[r²SCAN with spin–orbit coupling] alpha-PbO2-type GeO2 (Pbcn), electrons: Seebeck coefficient (1e+18 cm⁻³ doping, 600 K) = -404 μV/K, Seebeck coefficient (1e+19 cm⁻³ doping, 600 K) = -214 μV/K, Seebeck coefficient (1e+20 cm⁻³ doping, 600 K) = -71 μV/K
[r²SCAN] cubic AlRhFeTi (F-43m): constant-volume specific heat (Cv, 298 K) = 0.374 J/g·K
[HSE06 with spin–orbit coupling] triclinic Hf3CeO8 (P1), holes: (PF/τ)_max (300 K) = 9.6 ×10¹⁰ W/(m K² s), (PF/τ)_max (600 K) = 24 ×10¹⁰ W/(m K² s), (PF/τ)_max (900 K) = 31 ×10¹⁰ W/(m K² s)
[r²SCAN+rVV10] orthorhombic CdCu2GeTe2Se2 (Fmm2): first moment of the normalized phonon density of states = 132 cm-1, equivalent Debye temperature for the first phonon frequency moment = 254 K, widest gap in the phonon density of states = 33 cm-1, zero-point energy = 24.6 meV atom⁻¹, constant-volume specific heat (Cv, 298 K) = 0.264 J/g·K